Computed values

Sc3Se3S (space group I4132) (wavelength: 1000, thickness: 10) was studied in DFT (r2SCAN), where its polarization contrast in reflectance at 1000 nm equals 0 points.